First-principles data

- GaSe, sheet, two layers, parallel, Se over a deeper Se: DFT (LDA) ionization energy 5.6 eV